First-principles data

Task: estimate the PBEsol result for Sc3Cd3P3SeS2 (#8).
Answer: electron effective mass 0.23 m_e

Task: estimate the optB88-vdW result for CdZn3SSe2Te (#8).
Answer: electron effective mass 0.09 m_e

Task: estimate the LDA result for ZnHgMg4O6 (#164).
Answer: electron effective mass 0.45 m_e

Q: What does LDA give for BiSbS2O6F2 (#6)?
A: The electron effective mass is 0.91 m_e.